DFT results

At the ωB97M-V//r2SCAN+rVV10 level, an inhibitor layer of butanoic acid (bound by nPrCOOH + OH* → C4H7O2* + H2O) on amorphous HfO2 with 6.7 OH per nm² (1.19 nm² cell) (remark: r2SCAN+rVV10 missed its lab check on layers' densities and losses; one patch of a glass that a learned potential made) shows a mean reaction energy of the molecules added between 0 and 0.8 per nm² of -0.62 eV, a mean reaction energy of the molecules added between 0.8 and 1.7 per nm² of -0.80 eV, a mean reaction energy of the molecules added between 1.7 and 2.5 per nm² of -1.07 eV, a mean reaction energy of the molecules added between 2.5 and 3.3 per nm² of -1.37 eV, a mean reaction energy of the molecules added between 3.3 and 4.2 per nm² of -0.35 eV and a mean reaction energy of the molecules added between 4.2 and 5 per nm² of -0.18 eV.

According to r2SCAN-D4//ωB97X-D3(BJ), the gas-phase dissociative electron attachment e⁻ + dmbd → CH3C(CH2)C(CH)CH3⁻ + H (parent molecule: 2,3-dimethyl-1,3-butadiene) (remark: not checked against measurements) has a minimum energy thermochemically required for the reaction at 0 K of 3.66 eV.

According to ωB97X-D3(BJ), gaseous Mo(OH)3⁻ (triplet, anion of: trihydroxomolybdenum) has a ZPVE of 1.057 eV, a harmonic wavenumber of the lowest-frequency vibration of 170 cm^-1 and a highest harmonic frequency of 3770 cm^-1.

At the r2SCAN ΔSCF on r2SCAN+rVV10 geometries level, a surface Mo atom (bonded to O and 10 Mo, and to Cl of the adsorbate; 1.1 Å below the adsorbate-free surface's top heavy atom; one of 2 alike) beside reacted SiH2Cl2 (split into ClH2Si (on O) and Cl (on Mo)) on Mo(110), with half a layer of O in threefold hollows (2×1) (coverage 0.89 per nm²) (remark: its lab check passed, but had no case like this; other products may be lower) shows a Mo 3d5/2 core-level binding energy relative to EF (calibrated against one experimental peak) of 228.10 eV, a Mo 3d5/2 chemical shift referenced to the substrate's own Mo 3d5/2 line of 0.21 eV, a Mo 3d5/2 CLS in the initial-state approximation, relative to the substrate peak of 0.35 eV and a final-state contribution to the Mo 3d5/2 core-level shift relative to the substrate peak of -0.14 eV.

According to DFT (PBEsol), Pt_6 on Ru(0001)-(2×2)-O (0.25 ML, hcp sites) (lowest form found, unreacted with the surface) (remark: the same calculation in r2SCAN+rVV10 missed its lab check; a larger cell may hold a lower, longer shape; rests on an intact structure that is metastable against reacting with the surface) has a −E_form per atom of the adsorbed cluster, relative to isolated adatoms (positive = stable) of 0.49 eV, an energy required to detach a single atom from the cluster onto the bare surface as an isolated adatom of 0.70 eV, an energy per atom above the bulk-metal reference of 0.79 eV, an energy to split into supported clusters of 4 and 2 atoms of 1.03 eV and an energy to split into supported clusters of 3 and 3 atoms of 0.73 eV.

At the ωB97M-V//r2SCAN+rVV10 level, the reaction N-[C4H8O]* + Mo(NtBu)2(NMe2)2 → N-Mo(NtBu)2(NMe2)* + [C4H8O]NMe2* (Mo(NtBu)2(NMe2)2 = bis(tert-butylimido)bis(dimethylamido)molybdenum) at a full inhibitor layer of butanal (bound by butanal → C4H8O*; 0.9 per nm²) on amorphous Si₃N₄ film surface with NH₂ and NH site densities of 4.3 and 4.3 nm⁻², respectively (1.16 nm² cell) (remark: not checked against measurements; crowded by its periodic images; from a constrained structure, not a true saddle; its edge-sharing tetrahedra may be unusually reactive; one patch of a glass that a learned potential made; the slab has a lower form) shows an activation barrier from the adsorbed state of 5.54 eV.

At the DFT (r2SCAN) level, a Ga atom (bonded to 4 O at 1.79 to 1.87 Å) in amorphous multicomponent oxide with In, Ga and Zn cations in a mole ratio of 1:1:2 (defect-free, quenched sample 6) (remark: such values missed their lab check; a learned potential made the glass) shows a ⁷¹Ga QCC (C_Q) of -17.0 MHz and an electric-field-gradient (EFG) asymmetry η of 0.55.

At the ωB97M-V/SMD//B3LYP-D4 level, the aqueous Si(NH₂)₃-NHSi(CH₃)₃ + HF + H₃O⁺ reaction (Si–N cleavage, SiCN cluster model) (3 further explicit waters, etchant at 1 mol/L, its parts already together, an alternative to the lowest path found, associative path) (remark: this method missed its lab check; ωB97M-V's Si-N barriers are far below those from measured etch rates) shows a Gibbs energy of activation at 25 °C taken as the largest increase from the reactants or any preceding minimum of 56.2 kJ mol⁻¹.

According to B2GP-PLYP-D3(BJ)//ωB97X-D3(BJ), electron-impact ion-pair formation from gas-phase ZrBr₂ giving ZrBr⁺ and Br⁻ (remark: not checked against measurements) has a minimum energy thermochemically required for the reaction at 0 K of 7.99 eV.

According to r2SCAN on r2SCAN+rVV10 geometries, reacted W(NtBu)2(NMe2)2 (turned into C12H31N4W (with H from the slab, on O)) on (0001) surface of α-quartz (SiO₂) with 9.7 geminal silanol groups per nm² (coverage 0.70 per nm²) (remark: other products may be lower) has a ΔE_vac relative to the adsorbate-free surface of -0.71 eV.

According to DFT (r2SCAN), an isolated [110] nanowire with a diameter of 0.58 nm, made of MoSi₂ (molybdenum disilicide) (#139) (9 atoms per repeat, as Mo3Si6) (remark: this method missed its lab check on elements' work functions; partly reconstructed from the ideal cut; counted from a Fermi level inside its gap) has a WF of 4.74 eV.

At the a collision-limit estimate on CCSD(T)//PBE0-D3(BJ) level, the gas-phase reaction ZnCl(acac) → Zn(acac) + Cl (acac: acetylacetonato) (remark: not checked against measurements) shows a log10 of the upper limit to the high-pressure-limit rate constant (s⁻¹) at 200 °C of -32.3, a log10 of the upper limit to the high-pressure-limit rate constant (s⁻¹) at 300 °C of -23.7 and a log10 of the upper limit to the high-pressure-limit rate constant (s⁻¹) at 400 °C of -17.6.

At the detailed balance with unit sticking on rev-vdW-DF2 level, Ru(chd)(CO)3 adsorbed on Ru/Si-terminated CsCl-type RuSi(110) (chd: 1,3-cyclohexadiene) (remark: this method missed its lab check on binding energies) shows a common logarithm of the desorption rate coefficient k_des in s⁻¹ at 200 °C of 11.1, a common logarithm of the desorption rate coefficient k_des in s⁻¹ at 300 °C of 12.2 and a common logarithm of the desorption rate coefficient k_des in s⁻¹ at 400 °C of 13.0.

According to hybrid DFT (HSE06), interstitial-type O defect near the boundary of non-crystalline Al₂O₃ on non-crystalline InGaZn₄O₇ (7.0 Å into the amorphous InGaZn4O7 from interface 2, bonded to 1 In + 3 Zn at charge +2, bonded to 1 Ga + 2 In + 1 Zn at charge -2) (remark: one site in one model; the defect moves or rebonds away from this site; this method missed its lab check) has an effective correlation energy U (negative for negative-U behavior), charge state +1 of 0.17 eV and an effective correlation energy U (negative for negative-U behavior), charge state 0 of 1.03 eV.

At the ωB97M-V//ωB97X-D3(BJ) level, the gas-phase dissociative ionization e⁻ + W(OH)2 → W(OH)⁺ + OH + 2 e⁻ (remark: not checked against measurements; a ground state's spin is unsure) shows a minimum energy thermochemically required for the reaction at 0 K of 12.94 eV.

At the scalar-relativistic CCSD(T) level, the isolated neutral Nb–Cs diatomic system (lowest electronic state found, head-on collision, by centre-of-mass energy) (remark: not checked against measurements; less sure, as one determinant describes the pair poorly) shows a minimum interatomic separation R_min in a collision at 1 eV of 2.308 angstrom, a minimum interatomic separation R_min in a collision at 3 eV of 2.110 angstrom and a minimum interatomic separation R_min in a collision at 10 eV of 1.847 angstrom.

According to HSE06-D3(BJ)//r2SCAN+rVV10 with a CCSD(T) cluster correction, the etch step (*Si)SiF3 + H2O(g) → *SiH + SiF3(OH)(g) (H2O breaking the last Si-Si back bond; once the site has reacted with 2 HF) on Si(110):H (1 H per top Si) (1.25 nm² cell) (remark: r2SCAN+rVV10 missed its lab check on barriers; may include the relief of strain in an etched pit) has an energy barrier for the back reaction from the adsorbed product complex of 3.71 eV.

At the r2SCAN with semicore states level, an O atom (bonded to 2 In and 2 Ga at 1.89 to 2.30 Å) in low-density amorphous InGaZnO₄ (5.53 g/cm³) (defect-free, quenched sample 7) (remark: such values missed their lab check; a learned potential made the glass) shows a C_Q(¹⁷O) of 3.22 MHz.

According to DFT (r2SCAN), an O atom (neighbours Ga at 1.94 Å (which has 6 O), Ga at 1.98 Å (5 O), Ga at 2.12 Å (4 O), In at 2.20 Å (6 O); 3.1 Å from the defect) at an O vacancy (charge +1; the missing O was bonded to 2 In and 1 Ga; nearest metals Ga at 1.9 Å, In at 2.7 Å, Ga at 3.0 Å, Ga at 3.2 Å and In at 3.2 Å) in amorphous In-Ga oxide (In:Ga = 1:2) (remark: a learned potential made the glass; it may ionize in a larger cell; this form is never the stable one in HSE06) has a l = 0 component of the spin population in the atom's PAW augmentation sphere of 0.007 electrons and a p contribution to the atom's net spin in its projector augmented-wave (PAW) sphere of 0.050 electrons.

At the DFT (r2SCAN) level, [001](010) slip in HfSi₂ (hafnium disilicide) (#63) (between atomic planes 1.55 Å apart, axes c < a < b) shows a Burgers vector magnitude of the slip of 3.641 angstrom.

At the hybrid DFT (HSE06) level, V_Al-mediated Be_Al diffusion in α-alumina (#167) (path: the lowest for long-range travel within one plane, charge -4) (remark: the pair may not be bound; a rival form or path lies close; not checked against measurements) shows a volume of migration, defined as +∂Em/∂p of 5.6 Å³, a rate of change of the diffusion barrier with equibiaxial tensile strain in the (001) plane of -72 meV/%, a min. dE_m/dε over orientations (uniaxial stress ∥ [100], tensile ε > 0) of -60 meV/% and a maximum strain derivative of the migration barrier over orientations, uniaxial stress along [100] (tensile strain positive) of 35 meV/%.

According to r2SCAN+rVV10, HfO₂ (polar orthorhombic, No. 29) doped with La and W on 6.25% and 3.12% of the cation sites respectively (stress-free, one quasi-random Hf29La2WO64 cell, uniform polarization reversal through the tetragonal structure) has an average volume per cation in the transition-state structure of 33.92 Å³ and a theoretical electronic band gap (at the transition state) of 3.12 eV.

According to HSE06 on r2SCAN+rVV10 geometries, O-deficient orthorhombic Pca2_1 ZrO₂ with uncompensated vacancies on 4.69% of the O sites (stress-free, Zr32O61 cell, uniform polarization reversal through the tetragonal structure) (remark: not checked against measurements) has an energy barrier to polarisation reversal, ΔEb of 40.3 meV per formula unit.

According to PBEsol at r2SCAN's lattice, O in an interstitial position next to a P-for-Si substitution in 4H-silicon carbide (#186) (4H polytype, charge +1, C1 symmetry, local vibrational mode: the 3rd highest of 3 found about its light atoms, mostly of atoms other than the defect's O and P, in a phonon gap) (remark: its lab check passed, but had no case like this; the defect has a further local mode, which wasn't calculated) has a harmonic frequency of 692 cm^-1.

According to hybrid DFT (HSE06), Mg-Nb co-doped wurtzite GaN with 33.3% Mg and 16.7% Nb on the cation sites (stress-free, one quasi-random Ga24Mg16Nb8N48 cell, single domain) (remark: the same calculation in r2SCAN+rVV10 missed its lab check) has a piezoelectric coefficient d33 of 11.6 pm/V, a piezoelectric coefficient d31 of -3.9 pm/V, a piezoelectric coefficient d15 of -2.3 pm/V and a d33,f with in-plane substrate clamping, along c of 7.89 pm/V.

At the RPBE//r2SCAN+rVV10 level, the reaction GeH4(g) + H* → GeH3* + H2(g) (exchange with a surface group; the molecule's Ge atom gives one of its own H atoms to the leaving group, and takes the surface's) at a surface Ge atom next to Si on H-terminated Si(001)-(2×1) (2.36 nm² cell) (remark: not checked against measurements) shows an E_ads of the unreacted molecule (negative = bound) of 0.18 eV, an overall reaction energy, from separated reactants to separated products of -0.22 eV, a reaction energy to the adsorbed product state, referenced to the separated reactants, before desorption of -0.23 eV and an E_des of the gaseous product of 0.00 eV.

At the r2SCAN+rVV10//rev-vdW-DF2 level, the sublimation Ga2(NMe2)4(Me)2(s) → Ga2(NMe2)4(Me)2(g) (molecular crystal, space group P21/c, 4 formula units per primitive cell, an ordered model of a disordered crystal) (remark: the same calculation in rev-vdW-DF2 missed its lab check on differences between like compounds) shows a static sublimation energy without vibrational contributions of 113.6 kJ mol⁻¹ and a subl. enthalpy (298 K) of 110.1 kJ mol⁻¹.

At the ωB97M-V//ωB97X-D3(BJ) level, the dissociation of TiOBr into TiO and Br in the gas phase (remark: not checked against measurements) shows a bond dissociation energy at 0 K of 4.01 eV.

At the RPBE on rescaled r2SCAN geometries level, a freestanding 0.63-nm-thick (110)-oriented thin film of RhAl (rhodium aluminide) (#221) (3 atomic layers, with 8 H atoms/nm² adsorbed in an ordered layer on the top face) shows an electronic density of states D(EF) per atom of the conducting material of 0.454 states/(eV atom).

According to PBE0-D3(BJ)//ωB97X-D3(BJ), electron ionization of gaseous Sn(NH₂)₃ with neutral loss of Sn(NH₂)₂ to leave NH₂⁺ and 2 free electrons (remark: not checked against measurements) has a minimum energy thermochemically required for the reaction at 0 K of 12.36 eV.

According to HSE06 on r2SCAN geometries, an O atom (bonded to 2 In and 2 Zn; 3.69 Å from the defect) at an O vacancy (charge +2; the missing O was bonded to 3 In and 1 Zn; nearest metals Zn at 1.9 Å, In at 2.1 Å, In at 2.4 Å, In at 2.9 Å and In at 3.3 Å) in amorphous oxide of In and Zn in the atomic ratio 2:1 (remark: such values missed their lab check; a learned potential made the glass; includes a lasting rearrangement of the glass) has a C_Q(¹⁷O) of 1.81 MHz.

At the r2SCAN+rVV10 level, a C atom (bonded to 2 H and 2 C; one of 2 alike) of intact adsorbed Ru(EtCp)2 on bare Ir(111) (coverage 0.98 per nm²) (remark: partly dissociated, with a bond stretched by over 18%; at best metastable, as a reacted form is lower) shows a C-H bond length (min) of 1.09 angstrom, a length of the longest carbon–hydrogen bond of 1.10 angstrom, a length of the shortest carbon–carbon bond of 1.50 angstrom, a C-C bond length (max) of 1.52 angstrom and a height relative to the topmost heavy atom of the surface before adsorption of 5.0 angstrom.